With r2SCAN+rVV10, we obtain for the etch step (*O)3SiF + H2S(g) → (*O)2SiF(SH) + *OH (H2S breaking the Si-O back bond) on α-cristobalite SiO2(101) with 4.9 single silanols per nm² (1.63 nm² cell) (remark: this method missed its lab check on barriers) an E<sub>a</sub> (from the adsorbed state) of 1.93 eV, a barrier height relative to the separated reactants of 1.45 eV and a reverse activation barrier of 0.35 eV.